First-principles data

[r²SCAN + spin-orbit coupling] anorthite (CaAl2Si2O8) (space group P-1), electrons: Seebeck coefficient at 900 K (doping 1e+18 per cm³) = -541 μV/K, Seebeck coefficient at 900 K (doping 1e+19 per cm³) = -345 μV/K, Seebeck coefficient at 900 K (doping 1e+20 per cm³) = -162 μV/K
[r²SCAN + spin-orbit coupling] hexagonal Y2O3 (space group P-3m1, trigonal), electrons: Seebeck coefficient at 900 K (doping 1e+18 per cm³) = -695 μV/K, Seebeck coefficient at 900 K (doping 1e+19 per cm³) = -497 μV/K, Seebeck coefficient at 900 K (doping 1e+20 per cm³) = -304 μV/K, Seebeck coefficient at 900 K (doping 1e+21 per cm³) = -150 μV/K
[r²SCAN + spin-orbit coupling] SrGa2S4 (space group Cccm, orthorhombic), holes: Seebeck coefficient at 900 K (doping 1e+18 per cm³) = 747 μV/K, Seebeck coefficient at 900 K (doping 1e+19 per cm³) = 549 μV/K, Seebeck coefficient at 900 K (doping 1e+20 per cm³) = 351 μV/K, Seebeck coefficient at 900 K (doping 1e+21 per cm³) = 157 μV/K
[r²SCAN + spin-orbit coupling] CaAg2O4 (space group I41/a, tetragonal), holes (remark: The undoped crystal's own electrons and holes change the coefficient by 10 μV/K or more up to 10¹⁸ per cm³ at 900 K, and the second set's often at heavier doping and lower temperature too. Those values hang on the gap, and on giving electrons and holes the same relaxation time. r2SCAN usually makes a gap too narrow. HSE06 gives these bands a gap of 2.48 eV): Seebeck coefficient at 900 K (doping 1e+18 per cm³) = 440 μV/K, Seebeck coefficient at 900 K (doping 1e+19 per cm³) = 672 μV/K, Seebeck coefficient at 900 K (doping 1e+20 per cm³) = 481 μV/K, Seebeck coefficient at 900 K (doping 1e+21 per cm³) = 283 μV/K
[r²SCAN + spin-orbit coupling] ZnInGeAs3 (space group Cm, monoclinic), electrons (remark: The undoped crystal's own electrons and holes change the coefficient by 10 μV/K or more up to 10¹⁸ per cm³ at 300 K, up to 10¹⁹ at 600 K and up to 10²⁰ at 900 K, and the second set's often at heavier doping and lower temperature too. Those values hang on the gap, and on giving electrons and holes the same relaxation time. r2SCAN usually makes a gap too narrow. HSE06 gives these bands a gap of 0.25 eV): Seebeck coefficient at 900 K (doping 1e+18 per cm³) = -64 μV/K, Seebeck coefficient at 900 K (doping 1e+19 per cm³) = -97 μV/K, Seebeck coefficient at 900 K (doping 1e+20 per cm³) = -152 μV/K
[r²SCAN + spin-orbit coupling] Nb2Be17 (space group R-3m, rhombohedral), holes (remark: The undoped crystal's own electrons and holes change the coefficient by 10 μV/K or more up to 10²¹ per cm³ at 300 K, up to 10²¹ at 600 K and up to 10²¹ at 900 K, and the second set's often at heavier doping and lower temperature too. Those values hang on the overlap, and on giving electrons and holes the same relaxation time): Seebeck coefficient at 900 K (doping 1e+18 per cm³) = 11 μV/K, Seebeck coefficient at 900 K (doping 1e+19 per cm³) = 11 μV/K, Seebeck coefficient at 900 K (doping 1e+20 per cm³) = 10 μV/K, Seebeck coefficient at 900 K (doping 1e+21 per cm³) = 6 μV/K
[r²SCAN + spin-orbit coupling] AgGaGeSe4 (space group I-4), holes: Seebeck coefficient at 900 K (doping 1e+18 per cm³) = 812 μV/K, Seebeck coefficient at 900 K (doping 1e+19 per cm³) = 614 μV/K, Seebeck coefficient at 900 K (doping 1e+20 per cm³) = 415 μV/K, Seebeck coefficient at 900 K (doping 1e+21 per cm³) = 214 μV/K
[r²SCAN + spin-orbit coupling] Ba2CaB6O12 (space group R-3c), holes: Seebeck coefficient at 900 K (doping 1e+18 per cm³) = 786 μV/K, Seebeck coefficient at 900 K (doping 1e+19 per cm³) = 588 μV/K, Seebeck coefficient at 900 K (doping 1e+20 per cm³) = 389 μV/K, Seebeck coefficient at 900 K (doping 1e+21 per cm³) = 187 μV/K
[r²SCAN + spin-orbit coupling] Cs2NaAsO4 (space group P21/m, monoclinic), holes (remark: The holes are so heavy that they may hop rather than move in bands, which the calculation assumes): Seebeck coefficient at 900 K (doping 1e+18 per cm³) = 882 μV/K, Seebeck coefficient at 900 K (doping 1e+19 per cm³) = 684 μV/K, Seebeck coefficient at 900 K (doping 1e+20 per cm³) = 486 μV/K, Seebeck coefficient at 900 K (doping 1e+21 per cm³) = 288 μV/K
[r²SCAN + spin-orbit coupling] HgCd3Te4 (space group P-4m2, tetragonal), holes (remark: The undoped crystal's own electrons and holes change the coefficient by 10 μV/K or more up to 10¹⁸ per cm³ at 600 K and up to 10¹⁹ at 900 K, and the second set's often at heavier doping and lower temperature too. Those values, of which some even have their sign reversed, hang on the gap, and on giving electrons and holes the same relaxation time. r2SCAN usually makes a gap too narrow. HSE06 gives these bands a gap of 0.84 eV): Seebeck coefficient at 900 K (doping 1e+18 per cm³) = -24 μV/K, Seebeck coefficient at 900 K (doping 1e+19 per cm³) = 380 μV/K, Seebeck coefficient at 900 K (doping 1e+20 per cm³) = 217 μV/K, Seebeck coefficient at 900 K (doping 1e+21 per cm³) = 85 μV/K
[HSE06 + spin-orbit coupling] CaRh2Si2 (space group I4/mmm, tetragonal), holes: Seebeck coefficient at 900 K (doping 1e+18 per cm³) = 3 μV/K, Seebeck coefficient at 900 K (doping 1e+19 per cm³) = 3 μV/K, Seebeck coefficient at 900 K (doping 1e+20 per cm³) = 2 μV/K, Seebeck coefficient at 900 K (doping 1e+21 per cm³) = 2 μV/K
[r²SCAN + spin-orbit coupling] BaTiV2O8 (space group P-3m1), holes: Seebeck coefficient at 900 K (doping 1e+18 per cm³) = 768 μV/K, Seebeck coefficient at 900 K (doping 1e+19 per cm³) = 570 μV/K, Seebeck coefficient at 900 K (doping 1e+20 per cm³) = 372 μV/K, Seebeck coefficient at 900 K (doping 1e+21 per cm³) = 190 μV/K